Formula  Symmetry  Case  Functional  Remark  Result
(021)-oriented monoclinic KVP2S7 surface  C2, No. 5  outermost layer S, subsurface S and P, from the bulk band edges  HSE06  -  conduction band minimum below the vacuum level 3.9 eV
(01-12)-oriented rhombohedral MgB9N surface  R-3m, No. 166  outermost layer 4 B, subsurface 2 B, from the bulk band edges  HSE06  -  conduction band minimum below the vacuum level 4.3 eV
In2SnO5  Cmcm  Fe on Sn's site, in the growth that favours it most  r2SCAN with HSE06 band edges  further charges may be stable  formation energy (EF = Eg/2) 1.06 eV
(10-11)-oriented hexagonal intermetallic CePdTl surface  P-62m, No. 189  outermost layer Tl, subsurface Ce and, on the other side, outermost layer Ce, subsurface Tl  r2SCAN  -  mean surface energy γ 1.03 J m-2; mean tensile surface stress averaged over in-plane directions 0.9 N/m